Calculated properties

*RuO(OH) + *H → *RuO + *H$_{2}$O on Ru(10$\bar{1}$1)
functional: rev-vdW-DF2
remark: this method missed its lab check; the saddle is only one stage's, and another may be higher; DFT didn't follow the whole path
E$_{act}$ vs. separately adsorbed reactants: 1.20 eV

the reaction CHC* + O* → C2* + OH* on Mo(110)
functional: optB88-vdW//rev-vdW-DF2
remark: the same calculation in rev-vdW-DF2 missed its lab check
E$_{act}$ vs. separately adsorbed reactants: 1.77 eV

the reaction Rh(CH2CHCH2)3* + O* → Rh(CH2CHCH2)2* + CH2CHCH2O* on Rh(111)
functional: RPBE//rev-vdW-DF2
remark: a lower path, on which other bonds change too, may exist; only an estimate, as no saddle converged
E$_{act}$ vs. separately adsorbed reactants: 0.16 eV